Simulation summary

Q: What does DFT (PBEsol) give for monoclinic Al2In3Sc3N8 (P2/m)?
A: The shear modulus (Hill average) is 123.3 GPa, the Young's modulus (Hill average) is 308.7 GPa, the highest zone-centre vibration of the computed cell is 654.6 cm⁻¹, the Poisson's ratio (Hill average) is 0.251, the longitudinal speed of sound in a polycrystal is 7.817 km/s and the transverse speed of sound in a polycrystal is 4.505 km/s.

Task: estimate the DFT (r2SCAN) result for hexagonal PbSn2Te3 (P6_322).
Answer: density of states within about 0.4 eV of the Fermi level 0.150 states/eV per atom and highest zone-centre vibration of the computed cell 123.7 cm⁻¹